Within GGA-PBEsol, Mg2Co3Pt3C2 in P-4m2 is found to have an enthalpy of formation of -0.08 eV atom⁻¹.
Within GGA-PBEsol, ordered Hf$_{0.5}$Zr$_{0.5}$ in P$\bar{6}$m2 ((0001)-plane biaxial strain: -1.5%) is found to have a lattice parameter along the a axis of 3.122 angstrom, a length of lattice vector c of 5.128 angstrom, a mass density of 10.35 g cm⁻³, an average nearest-neighbor distance of 3.122 angstrom, a shortest center-to-vertex distance in the Zr coordination polyhedron of 3.122 angstrom and a longest Zr–X distance (X = first-shell neighbor) of 3.134 angstrom.
Mg5Cd3S8 in P222 was studied in GGA-PBEsol, where its longest S–X distance (X = first-shell neighbor) equals 2.524 angstrom.
MnFe2Co2Ni7 in Pmmm was studied in PET-OMat-S (machine-learned potential) (remark: without LO-TO splitting), where its highest optical phonon frequency at Γ equals 280 cm^-1.
In$_{3}$P$_{2}$As in Imm2 (+4.5% strain applied along the [100] axis) was studied in GGA-PBE, where its lattice parameter along the a axis equals 4.461 angstrom, its b equals 12.81 angstrom, its length of lattice vector c equals 5.884 angstrom, its mass density equals 4.755 g cm⁻³, its average nearest-neighbor distance equals 2.600 angstrom and its shortest center-to-vertex distance in the P coordination polyhedron equals 2.584 angstrom.
Mg2Br3I in P3m1 (at 1 GPa) was studied in PBE+D3(BJ), where its cell volume per atom equals 26.8 Å^3/atom.
Within GGA-PBE, Bi$_{3}$In$_{5}$ in R3m is found to have an average DOS within approximately ±0.2 eV of the Fermi level of 0.492 states/eV per atom.
Within GGA-PBEsol, ordered PtPdGe$_{0.5}$Si$_{1.5}$ in Pm (-3% strain applied along the [001] axis) is found to have an average DOS within approximately ±0.4 eV of the Fermi level of 0.242 states/eV per atom, an E$_{strain}$ of 6.996 meV per atom and a uniaxial stress (+ tensile, − compressive) of -4.705 GPa.
Within GGA-PBEsol, MoTaN$_{2}$ in Imm2 is found to have an average DOS within approximately ±0.2 eV of the Fermi level of 0.394 states/eV per atom.
Within WC, NbOSe in Cmmm (remark: doubtful: it includes the strain energy of another functional's geometry) is found to have an enthalpy of formation of -1.55 eV atom⁻¹.
Nb$_{3}$Ti$_{2}$N$_{5}$ in R$\bar{3}$m ((11$\bar{2}$0)-plane biaxial strain: -0.5%) was studied in MACE-MPA-0 (machine-learned potential), where its cell volume per atom equals 10.3 Å^3/atom.
Within r²SCAN+rVV10, GeSn$_{2}$ in I$\bar{4}$m2 (remark: doubtful) is found to have an average DOS within approximately ±0.2 eV of the Fermi level of 0.034 states/eV per atom.
Within GGA-PBEsol, Ir$_{3}$Ru$_{7}$ in P3m1 (shear strain of +2.25% between the [11$\bar{2}$0] and [1$\bar{1}$00] directions) is found to have an average nearest-neighbor distance of 2.626 angstrom, a shortest center-to-vertex distance in the Ru coordination polyhedron of 2.592 angstrom and a longest Ru–X distance (X = first-shell neighbor) of 2.727 angstrom.
RuCoGeSi in Pmn2$_{1}$ was studied in r²SCAN, where its net magnetization equals 0.22 Bohr magnetons per atom.
Mo$_{2}$TiWSe$_{8}$ in Pm was studied in PBE+D3(BJ), where its cell volume per atom equals 20.4 Å^3/atom.
W$_{2}$Hf in Fd$\bar{3}$m (constrained to the HfV$_{2}$ lattice) was studied in r²SCAN, where its average DOS within approximately ±0.2 eV of the Fermi level equals 0.382 states/eV per atom.
In experiments on unstrained ZrO2 (phase not stated), the band gap is 5.8 eV. Within HSE, rutile-type ZrO2 in P42/mnm (+1.2% biaxial strain in the (001) plane) is found to have a calculated E$_{gap}$ of 5.21 eV.
Within r²SCAN, ScHgGe in F-43m is found to have an average DOS within approximately ±0.2 eV of the Fermi level of 0.693 states/eV per atom and a ⟨v$_{F}$⟩ of 4.493 10⁵ m/s.
A two-dimensional (2D) nanosheet of WSe$_{2}$ was studied in GGA-PBEsol, where its conduction band minimum below the vacuum level equals 3.46 eV.
Within GGA-PBEsol, SrAs$_{2}$O$_{6}$ in P$\bar{3}$1m is found to have a B$_{0}$ of 120 GPa.
ordered MnZr$_{0.5}$Ti$_{0.5}$O$_{3}$ in R3 was studied in DFT-LDA, where its mass density equals 5.372 g cm⁻³, its average nearest-neighbor distance equals 1.968 angstrom, its lattice parameter along the a axis equals 5.133 angstrom, its length of lattice vector c equals 14.02 angstrom and its mean bond length between the Zr site and its 6 nearest neighbours equals 2.100 angstrom.
Within GGA-PBEsol, NaKO in F$\bar{4}$3m is found to have a cell volume per atom of 18.0 Å^3/atom.
Within GGA-PBE, MnLiAsO$_{4}$ in Pnma (+1% strain applied along the [001] axis) (remark: not the ground state) is found to have a net magnetization of 0.71 Bohr magnetons per atom.
Within GGA-PBEsol, ScVMnCo in P4mm (remark: doubtful) is found to have an average DOS within approximately ±0.2 eV of the Fermi level of 0.446 states/eV per atom.